* copper tin arsenide Cu4SnAs10 (R3m): MACE-MPA-0 (machine-learned potential) lowest optical phonon at the zone centre (negative if imaginary) 42.41 cm⁻¹
* intermetallic Fe2CoMn (P4/mmm): MACE-MPA-0 (machine-learned potential) shear modulus (Hill average) 59.60 GPa, Young's modulus (Hill average) 153.4 GPa, elastic constant C11 237.7 GPa, elastic constant C12 0.66 GPa, elastic constant C13 112.3 GPa, elastic constant C33 163.6 GPa
* intermetallic Be2Cu (Fd-3m): SevenNet-l3i5 (machine-learned potential) volume 9.1 Å³ per atom
* NiO (R-3m): PBE+rVV10L+U net magnetic moment 0.00 μB per atom